LAK on r²SCAN geometries predicts that a Zn atom (bonded to 4 O; to 5 O without the defect; 3.43 Å from the defect) at an O vacancy holding one H (charge +1; as H on metal; the missing O was bonded to 2 In and 1 Zn; nearest metals Zn at 2.0 Å, In at 2.1 Å, In at 2.5 Å, Zn at 2.8 Å and Zn at 3.2 Å) in amorphous In-Zn-O with In:Zn = 1:5 (remark: such values missed their lab check; a learned potential made the glass; the sign means little, as η is near 1) has a ⁶⁷Zn NMR quadrupolar coupling parameter C_Q of -16.5 MHz.